Computed values

When MoCl₅ adsorbed on Si(100)-(2×1) with one OH and one H per dimer, all OH on the same side of the row (intact molecule, surface coverage 0.85 nm^-2) is calculated with r2SCAN+rVV10 (remark: the gap nearly closes, so it's sensitive to the cell and method), the shortest bond from adsorbate Mo to surface O is 2.16 Å, the shortest hydrogen bond (O-H···Cl, from the surface's H to the acceptor) is 2.33 Å and the largest change in Mo-Cl bond length on adsorption is 0.155 Å.
When MoO₂Cl₂/Si₀.₅Ge₀.₅(100) with OH bonded to the dimer Si and H bonded to the dimer Ge, alternating from side to side along the row (intact molecule, surface coverage 0.82 nm^-2) is calculated with r2SCAN+rVV10 (remark: one random arrangement of the alloy; at best metastable, as a reacted form is lower in r2SCAN+rVV10), the shortest bond from adsorbate Mo to surface O is 2.35 Å, the shortest hydrogen bond (O-H···O, from the surface's H to the acceptor) is 2.01 Å, the largest change in Mo-Cl bond length on adsorption is 0.054 Å and the largest change in Mo-O bond length on adsorption is 0.019 Å.
We ran r2SCAN+rVV10 on MoCl5 adsorbed on hydroxylated rutile SnO2(110), with 4.7 terminal OH and 4.7 bridging OH per nm² (coverage 0.78 per nm², intact) and found that its shortest bond from adsorbate Mo to surface O is 2.08 Å, its shortest hydrogen bond (O-H···Cl, from the surface's H to the acceptor) is 2.23 Å and its largest change in Mo-Cl bond length on adsorption is 0.114 Å.
We ran r2SCAN+rVV10 on Mo(NMe2)4 adsorbed on bare α-MoO3(010) (intact molecule, surface coverage 0.77 nm^-2) (remark: electrons probably enter the slab's conduction band, so it's sensitive to the cell and method) and found that its shortest bond from adsorbate Mo to surface O is 2.03 Å, its largest change in Mo-N bond length on adsorption is 0.063 Å, its largest change in C-N bond length on adsorption is -0.010 Å and its largest change in C-H bond length on adsorption is -0.010 Å.